Simulation summary

PbAl2ZrO6 [R3], neutral antisite zirconium on the lead sublattice, 70-atom cell; r2SCAN; net μ_spin per cell 2 Bohr magnetons; highest spin moment of any atom 0.548 Bohr magnetons
Na2CaSnBr6 [R3], Hg substituting for Na (site 2 of 2), 1 in 6; PBEsol+D3(BJ); net μ_spin per cell 1 Bohr magnetons; highest spin moment of any atom 0.429 Bohr magnetons
dimagnesium silicate [P-3m1], cobalt-on-silicon substitution, 1 in 6; LDA+U; net μ_spin per cell 5 Bohr magnetons; highest spin moment of any atom 3.131 Bohr magnetons
tetragonal tungstic oxide [P4/ncc], lutetium-on-tungsten substitution, 1 in 8; PBEsol+SOC (remark: doubtful: the moment doesn't fit the electron count, so bands are partly filled on this k-mesh); net μ_spin per cell 1.973 Bohr magnetons; highest spin moment of any atom 0.905 Bohr magnetons; largest absolute orbital contribution to an atom's magnetic moment 0.013 Bohr magnetons
stannite Cu2CdSnSe4 [I-42m], Ti substituting for Cu, 1 in 10; PBEsol (remark: doubtful); net μ_spin per cell 0.235 Bohr magnetons; highest spin moment of any atom 0.080 Bohr magnetons
Cs2ThH2S4 [P-1], Br substituting for S (next to 2 Th), 1 in 16; r2SCAN (remark: doubtful); net μ_spin per cell 0.168 Bohr magnetons; highest spin moment of any atom 0.038 Bohr magnetons
β-UNiO4, neutral nickel monovacancy, 24-atom cell; TM; net μ_spin per cell 4 Bohr magnetons; highest spin moment of any atom 1.205 Bohr magnetons
Bi2STeI2, neutral bismuth monovacancy (next to 3 I, 2 S and 1 Te) in a sheet, 36-atom cell; PBEsol; net μ_spin per cell 1 Bohr magnetons; highest spin moment of any atom 0.277 Bohr magnetons
neptunium phosphide [Fm-3m], selenium-on-phosphorus substitution, 25% Se; M06-SX; net μ_spin per cell 14.48 Bohr magnetons; highest spin moment of any atom 3.499 Bohr magnetons
SnSi6 [C2/m], neutral silicon monovacancy (site 4 of 6), 42-atom cell; PBEsol (remark: doubtful); net μ_spin per cell 0.232 Bohr magnetons; highest spin moment of any atom 0.016 Bohr magnetons
BaLa2S4 [Cmcm], neutral S vacancy (next to 3 La), 28-atom cell; r2SCAN (remark: doubtful: the moment doesn't fit the electron count, so bands are partly filled on this k-mesh); net μ_spin per cell 1.111 Bohr magnetons; highest spin moment of any atom 0.069 Bohr magnetons
CaMgF4 [C2/c], neutral interstitial copper, 24-atom cell; SCAN+rVV10; net μ_spin per cell 1 Bohr magnetons; highest spin moment of any atom 0.295 Bohr magnetons